DFT results

α-cristobalite SiO2(101) with 4.9 single silanols per nm², reaction O-H* + Co(acac)2 → O-Co(acac)* + Hacac (first ligand exchange), 1.63 nm² cell
functional: HSE06-D3(BJ)//r²SCAN+rVV10
remark: r2SCAN+rVV10 missed its lab check on barriers
activation barrier (from the adsorbed state): 0.40 eV
reverse barrier (from the adsorbed products): 0.01 eV
overall barrier (largest rise from any state to a later one, desorption included): 1.49 eV